Relaxed structures from a DFT study of a Si vacancy near the interface of SiO2 on the polar faces of 4H-SiC (model 3)

They can include metastable forms and reference structures, such as a clean host or a free molecule. Learned potentials proposed many of the starting structures, and made any amorphous part.

A periodic cell (C182H16O124Si237, charge -1, net moment 3 μB), relaxed in HSE06:
559
Lattice="10.6704 11.089 0 -11.524 11.089 0 -0.2774 0.1456 26.3739" pbc="T T T"
C 4.119 4.497 0.606
C 3.272 7.49 0.595
C 3.686 15.581 0.617
C 2.845 18.569 0.593
C 1.954 2.184 0.75
C -0.971 3.015 0.735
C 1.151 5.223 0.749
C -5.592 9.641 0.687
C 5.506 9.651 0.685
C -3.495 11.876 0.682
C 7.604 11.881 0.675
C -6.497 12.615 0.705
C 4.598 12.616 0.712
C -1.397 14.102 0.739
C -4.39 14.855 0.681
C 6.7 14.853 0.689
C 0.034 0.055 0.751
C -1.805 5.969 0.795
C -4.79 6.708 0.771
C 6.31 6.713 0.764
C 0.331 8.174 0.797
C -2.588 8.981 0.819
C 8.51 8.981 0.822
C -8.688 10.412 0.834
C 2.407 10.414 0.837
C -0.393 11.144 0.756
C 1.526 13.273 0.758
C 0.723 16.31 0.756
C -2.23 17.057 0.801
C -0.096 19.262 0.799
Si -7.813 13.841 1.24
Si 0.724 3.499 1.344
Si -2.253 4.245 1.329
Si 2.862 5.743 1.27
Si -6.09 7.938 1.312
Si 5.01 7.945 1.307
Si -6.913 10.884 1.287
Si 4.182 10.887 1.292
Si -1.756 12.354 1.287
Si 9.342 12.356 1.283
Si -4.79 13.117 1.316
Si 6.306 13.116 1.321
Si 3.282 13.839 1.252
Si 0.296 14.587 1.35
Si -2.678 15.332 1.33
Si -5.678 16.073 1.307
Si 5.414 16.07 1.315
Si 2.433 16.828 1.276
Si -0.109 6.457 1.374
Si -3.073 7.205 1.355
Si 2.025 8.662 1.381
Si -0.871 9.447 1.415
Si -3.925 10.181 1.377
Si 7.174 10.186 1.373
Si -0.535 17.546 1.378
Si -3.497 18.295 1.355
Si 1.6 19.748 1.378
Si -1.297 20.536 1.415
Si -9.901 11.635 1.625
Si 1.195 11.635 1.63
C 0.744 3.499 3.231
C -2.246 4.238 3.219
C 2.882 5.732 3.175
C -3.084 7.216 3.235
C -6.092 7.94 3.204
C 5.007 7.944 3.198
C -3.934 10.162 3.244
C 7.164 10.165 3.241
C -6.931 10.887 3.198
C 4.165 10.889 3.202
C -1.798 12.365 3.205
C 9.3 12.366 3.202
C -4.799 13.111 3.201
C 6.298 13.111 3.205
C 3.292 13.85 3.173
C -7.805 13.851 3.163
C 0.317 14.588 3.237
C -2.672 15.326 3.219
C -5.667 16.07 3.192
C 5.428 16.069 3.201
C 2.455 16.82 3.184
C -3.509 18.307 3.233
C -0.101 6.46 3.253
C 2.037 8.668 3.262
C -0.924 9.427 3.286
C -0.526 17.549 3.257
C 1.611 19.755 3.262
C -1.348 20.516 3.288
C -9.912 11.632 3.412
C 1.184 11.633 3.417
Si 2.456 4.003 3.828
Si -3.524 5.475 3.842
Si 4.581 6.217 3.83
Si 6.721 8.434 3.85
Si -3.088 13.599 3.841
Si 8.011 13.599 3.841
Si -6.09 14.346 3.819
Si 5.007 14.344 3.826
Si 2.029 15.091 3.835
Si -3.95 16.565 3.838
Si 4.154 17.304 3.838
Si 0.309 1.794 3.908
Si -0.535 4.737 3.864
Si 1.608 6.945 3.872
Si -1.374 7.697 3.883
Si -4.377 8.432 3.854
Si -7.357 9.17 3.865
Si 3.74 9.17 3.864
Si 0.764 9.887 3.949
Si -2.221 10.653 3.878
Si 8.877 10.654 3.877
Si -5.226 11.388 3.85
Si 5.871 11.387 3.852
Si -8.182 12.137 3.885
Si 2.915 12.137 3.893
Si -0.119 12.882 3.913
Si -0.962 15.826 3.866
Si 1.181 18.034 3.875
Si -1.8 18.787 3.883
Si 0.339 20.976 3.948
C 2.461 4.001 5.723
C -3.52 5.476 5.735
C 4.586 6.218 5.72
C -4.378 8.428 5.743
C 6.722 8.43 5.736
C -5.226 11.384 5.74
C 5.872 11.383 5.741
C -3.09 13.602 5.735
C 8.01 13.602 5.736
C -6.084 14.346 5.713
C 5.014 14.345 5.721
C 2.034 15.09 5.734
C -3.945 16.566 5.726
C 4.159 17.306 5.73
C 0.32 1.787 5.782
C -0.525 4.741 5.752
C 1.61 6.952 5.756
C -1.38 7.697 5.766
C -7.359 9.174 5.756
C 3.738 9.174 5.753
C 0.757 9.903 5.815
C -2.231 10.648 5.765
C 8.868 10.649 5.764
C -8.196 12.131 5.764
C 2.901 12.134 5.774
C -0.109 12.877 5.788
C -0.952 15.829 5.754
C 1.184 18.041 5.764
C -1.804 18.786 5.769
C 0.334 20.99 5.817
Si -5.657 16.075 6.342
Si 0.76 3.514 6.384
Si -2.23 4.244 6.361
Si 2.887 5.722 6.374
Si -0.095 6.468 6.388
Si -3.089 7.201 6.37
Si -6.084 7.937 6.373
Si 5.015 7.936 6.367
Si 2.037 8.67 6.408
Si -0.955 9.415 6.415
Si -3.943 10.149 6.372
Si 7.156 10.148 6.371
Si -6.927 10.895 6.384
Si 4.17 10.891 6.387
Si -9.913 11.644 6.405
Si 1.182 11.641 6.409
Si -1.814 12.374 6.386
Si 9.288 12.375 6.386
Si -4.805 13.113 6.351
Si 6.297 13.111 6.351
Si -7.786 13.861 6.362
Si 3.314 13.862 6.371
Si 0.33 14.603 6.387
Si -2.662 15.334 6.356
Si 5.44 16.072 6.351
Si 2.46 16.81 6.377
Si -0.523 17.555 6.389
Si -3.517 18.29 6.366
Si 1.614 19.759 6.411
Si -1.381 20.505 6.413
C -2.22 4.249 8.238
C -3.082 7.203 8.249
C 5.014 7.932 8.242
C -4.808 13.109 8.23
C 6.295 13.108 8.229
C -7.796 13.855 8.229
C 3.307 13.86 8.248
C -2.651 15.338 8.233
C -5.656 16.078 8.214
C 5.438 16.073 8.233
C -3.509 18.292 8.245
C 0.767 3.511 8.261
C 2.885 5.725 8.259
C -0.088 6.481 8.265
C -6.088 7.933 8.257
C 2.029 8.677 8.281
C -0.954 9.421 8.301
C -3.943 10.141 8.256
C 7.158 10.14 8.253
C -6.936 10.892 8.262
C 4.162 10.888 8.264
C -9.918 11.643 8.296
C 1.178 11.643 8.298
C -1.81 12.37 8.257
C 9.293 12.372 8.257
C 0.336 14.603 8.272
C 2.457 16.812 8.263
C -0.515 17.564 8.275
C 1.609 19.763 8.296
C -1.378 20.509 8.299
Si -3.934 3.754 8.834
Si -4.372 14.847 8.832
Si 2.043 2.288 8.919
Si -0.938 3.008 8.88
Si 4.155 4.485 8.871
Si 1.186 5.241 8.917
Si -1.788 5.982 8.883
Si -4.787 6.713 8.864
Si 6.305 6.711 8.859
Si 3.306 7.44 8.92
Si 0.334 8.194 8.945
Si -2.654 8.916 8.919
Si 5.445 9.65 8.884
Si -5.654 9.659 8.883
Si -8.64 10.403 8.916
Si 2.455 10.393 8.921
Si -0.536 11.147 8.931
Si 10.564 11.148 8.928
Si -3.52 11.874 8.86
Si 7.585 11.871 8.856
Si -6.529 12.631 8.874
Si 4.577 12.621 8.87
Si 1.614 13.37 8.918
Si -1.378 14.093 8.872
Si 3.728 15.576 8.885
Si 0.754 16.328 8.91
Si -2.225 17.069 8.876
Si 2.881 18.527 8.919
Si -0.097 19.285 8.943
Si -3.081 20.003 8.916
C -3.928 3.757 10.694
C -4.783 6.716 10.737
C -3.526 11.861 10.728
C 7.579 11.86 10.722
C 4.567 12.622 10.749
C -1.371 14.082 10.747
C -4.348 14.846 10.69
C -7.261 15.461 10.693
C -5.199 17.806 10.733
C -0.114 0.063 10.835
C -0.94 2.988 10.758
C 1.044 5.21 10.752
C -1.781 5.995 10.764
C 3.333 7.59 10.755
C -2.646 8.909 10.829
C -5.658 9.648 10.766
C 5.455 9.653 10.765
C -8.645 10.403 10.808
C 2.445 10.414 10.814
C -0.546 11.16 10.837
C -6.54 12.617 10.757
C -9.48 13.373 10.827
C 1.618 13.383 10.823
C 3.72 15.577 10.775
C 0.75 16.333 10.806
C -2.203 17.075 10.758
C 2.87 18.52 10.825
C -3.066 19.993 10.825
C 0.332 8.22 10.862
C -0.091 19.299 10.859
Si -2.201 4.254 11.304
Si -5.22 4.986 11.294
Si -4.812 13.117 11.269
Si 6.298 13.111 11.267
Si -2.641 15.337 11.299
Si -5.658 16.082 11.291
Si 0.767 3.532 11.428
Si -3.076 7.161 11.426
Si -6.076 7.918 11.382
Si 5.018 7.905 11.384
Si -3.947 10.141 11.379
Si 7.157 10.143 11.373
Si -6.93 10.893 11.389
Si 4.169 10.883 11.382
Si -9.919 11.65 11.435
Si 1.177 11.653 11.433
Si -1.862 12.385 11.42
Si 9.24 12.385 11.414
Si 0.312 14.607 11.404
Si -3.504 18.248 11.426
Si -0.061 6.488 11.467
Si -9.049 8.696 11.484
Si 2.048 8.679 11.498
Si -0.949 9.441 11.508
Si -7.781 13.889 11.48
Si 3.336 13.866 11.462
Si 2.446 16.791 11.467
Si -0.514 17.569 11.455
Si -1.377 20.528 11.505
C -2.179 4.264 13.13
C -5.241 4.992 13.107
C -4.814 13.089 13.078
C 6.289 13.092 13.074
C -2.621 15.351 13.12
C -5.683 16.075 13.1
C 7.142 10.118 13.244
C 0.721 3.525 13.316
C -3.076 7.112 13.348
C -6.072 7.883 13.254
C 5.025 7.881 13.256
C -3.962 10.115 13.253
C -6.913 10.887 13.275
C 4.19 10.884 13.268
C -9.923 11.678 13.319
C 1.177 11.687 13.315
C -1.918 12.398 13.345
C 9.179 12.397 13.331
C 0.279 14.616 13.283
C -0.066 6.5 13.379
C -9.017 8.722 13.417
C 2.078 8.722 13.443
C 3.369 13.875 13.441
C 2.437 16.769 13.425
C -0.491 17.583 13.374
C -3.504 18.198 13.354
C -0.947 9.469 13.469
C -7.738 13.877 13.469
C -1.375 20.553 13.465
Si 0.231 1.798 13.833
Si -2.813 2.662 13.836
Si -4.359 8.356 13.826
Si 6.736 8.362 13.826
Si -5.204 11.429 13.761
Si 5.898 11.428 13.751
Si -0.192 12.892 13.83
Si -3.25 13.751 13.841
Si 4.206 17.23 13.849
Si -0.569 4.774 13.889
Si -3.558 5.27 13.861
C 2.856 5.679 13.897
Si 4.646 6.143 13.881
Si -8.173 12.117 13.922
Si 2.933 12.115 13.908
Si -5.885 14.394 13.87
Si 5.224 14.394 13.87
Si -1.017 15.857 13.876
Si -4.005 16.355 13.861
Si -1.391 7.69 14.001
Si -7.244 9.164 13.952
Si 3.855 9.158 13.955
Si -2.323 10.668 13.985
Si 8.775 10.672 13.98
Si 1.961 15.007 14.026
Si 1.221 18.088 14.024
Si -1.818 18.777 14
Si 2.38 3.894 14.136
Si 1.604 7.025 14.113
Si -10.296 9.989 14.051
Si 0.804 10.002 14.061
C -3.935 3.735 15.082
C -4.365 14.821 15.081
O 0.038 1.808 15.444
O -5.076 11.651 15.379
O 6.024 11.661 15.366
O -0.339 12.973 15.443
O -0.836 4.857 15.53
O 5.103 5.996 15.469
H -1.432 7.663 15.481
O -4.392 8.251 15.452
O 6.735 8.322 15.453
O -8.136 11.921 15.549
O 2.993 11.936 15.533
O -1.316 15.934 15.51
O 4.422 17.022 15.462
H -1.829 18.748 15.482
O -6.87 9.135 15.584
O 4.234 9.134 15.592
O -2.643 10.682 15.62
O 8.46 10.705 15.616
O 2.015 3.512 15.742
O -10.088 10.203 15.701
O 0.991 10.28 15.705
O 1.621 14.738 15.66
O 1.343 18.284 15.664
O 1.518 7.336 15.75
H -3.928 3.726 16.166
H -4.363 14.822 16.166
Si -3.99 11.099 16.437
Si 7.113 11.127 16.429
Si 0.939 2.56 16.543
Si -5.545 8.739 16.472
Si 5.573 8.775 16.479
Si 0.584 13.753 16.503
Si -9.151 11.218 16.59
Si 1.959 11.274 16.582
Si 4.779 6.102 17.032
Si -0.547 4.856 17.117
Si -1.012 15.985 17.092
Si 4.282 17.132 17.055
Si 1.832 6.773 17.228
Si 1.435 17.852 17.218
O 3.213 5.973 17.288
O -4.799 9.944 17.259
O 6.303 9.989 17.269
O 1.279 12.56 17.324
O 7.477 12.316 17.444
O -9.911 12.439 17.359
O -0.086 3.354 17.512
O -5.877 7.525 17.487
O 5.272 7.573 17.518
O -3.613 12.272 17.465
O -0.423 14.533 17.499
O 0.159 16.973 17.498
O 2.749 16.973 17.482
O 0.697 5.729 17.587
O -8.372 10.516 17.809
O 2.693 10.537 17.807
O 5.073 15.942 17.789
O -6.045 15.986 17.827
O -1.728 5.518 18.017
O -2.197 16.59 18.025
O 1.398 18.941 18.415
O 1.836 7.803 18.476
Si -3.928 12.753 18.949
Si 7.178 12.757 18.944
O -4.506 14.259 18.975
O 6.615 14.27 19.013
Si -5.804 15.194 19.203
Si 5.3 15.19 19.196
Si -1.467 6.276 19.446
O -0.585 7.651 19.444
Si -8.518 10.534 19.419
Si 2.58 10.529 19.418
Si -1.898 17.364 19.443
O -1.009 18.737 19.437
O -7.06 14.266 19.631
O 4.046 14.262 19.629
Si 0.913 8.212 19.748
O -4.994 11.771 19.686
O 6.102 11.776 19.67
Si 0.491 19.306 19.718
O -9.936 9.828 19.837
O 1.165 9.822 19.847
O -2.539 12.708 19.783
O 8.571 12.667 19.765
O -7.267 9.627 19.928
O 3.837 9.617 19.906
O -2.928 6.69 19.976
O -3.347 17.778 20.007
O -8.464 12.032 20.053
O 2.642 12.024 20.059
O -5.113 5.225 20.326
O -0.709 5.185 20.388
O -5.515 16.283 20.357
O -1.115 16.268 20.361
O 5.868 7.847 20.527
O -5.217 7.877 20.501
Si -4.322 6.561 20.766
Si -7.683 13.271 20.755
Si 3.424 13.266 20.755
Si -4.744 17.631 20.792
Si -6.317 8.939 21.036
Si 4.774 8.931 21.03
O 1.338 7.633 21.211
O 0.949 18.714 21.168
Si -5.248 11.693 21.294
Si 5.856 11.687 21.278
Si 8.637 12.739 21.37
Si -2.481 12.789 21.388
O -5.509 10.162 21.745
O 5.59 10.156 21.726
O -6.507 12.626 21.665
O 4.605 12.625 21.661
O -8.6 14.148 21.749
O -1.632 3.133 21.809
Si -0.742 4.469 21.831
O 2.505 14.137 21.753
O -2.109 14.283 21.828
Si -1.164 15.585 21.82
O -7.271 8.125 22.043
O 3.801 8.15 22.045
O 9.687 11.69 21.993
O -1.413 11.759 22.014
O -3.931 12.339 21.977
O 7.18 12.316 21.962
O 2.798 5.713 22.103
O 2.371 16.784 22.093
O -3.973 6.392 22.34
Si 2.467 7.288 22.316
Si 2.055 18.363 22.297
O 0.706 4.154 22.443
O 0.275 15.224 22.426
O -4.397 17.459 22.368
Si 2.306 4.263 22.624
Si 1.874 15.339 22.62
O -1.484 5.475 22.829
O -1.862 16.653 22.791
O 8.784 9.591 23.278
O -2.35 9.655 23.278
Si -2.861 5.998 23.431
Si 9.505 11.031 23.449
Si -3.262 17.064 23.435
Si -1.602 11.08 23.46
O 2.024 7.607 23.877
O 1.611 18.677 23.86
O -11.222 11.044 24.121
O -0.132 11.056 24.126
O 2.722 4.191 24.203
O 2.27 15.274 24.205
O -2.404 7.288 24.269
O -2.892 18.337 24.335
Si -3.022 8.741 24.431
Si -3.458 19.816 24.441
O -3.421 4.979 24.522
O -4.625 8.606 24.546
O 6.459 8.657 24.529
O -2.506 11.937 24.477
O 8.584 11.878 24.457
O -3.731 15.951 24.478
O -6.235 15.249 24.614
O 4.821 15.153 24.637
O -7.116 9.085 24.696
O 3.967 9.117 24.7
O -5.128 11.081 24.681
O 5.934 11.137 24.689
O -4.431 13.498 24.683
O 6.777 13.547 24.671
O 4.075 6.413 24.77
O 3.656 17.468 24.77
Si 3.92 4.831 25.115
Si -7.915 7.712 25.058
Si 3.174 7.74 25.067
Si 3.477 15.888 25.122
Si -5.699 9.656 25.211
Si 5.384 9.695 25.207
Si -3.942 12.075 25.208
Si 7.165 12.09 25.198
Si -4.766 14.96 25.203
Si 6.314 14.967 25.214
Si -10.703 11.487 25.575
Si 0.392 11.491 25.58
O 1.362 1.968 25.724
O 0.937 13.06 25.732
O -2.543 9.415 25.809
O 8.555 9.408 25.812
O -9.355 10.556 25.8
O 1.739 10.559 25.803
H -1.216 3.184 26.012
H 0.818 5.361 26.025
H 6.051 6.863 26.044
H -6.766 12.742 25.981
H 4.326 12.746 25.988
H -1.639 14.27 26.016
H 0.392 16.447 26.032
H -2.052 6.134 26.081
H -5.049 6.852 26.051
H 0.053 8.332 26.075
H -2.475 17.22 26.087
H -0.376 19.418 26.076
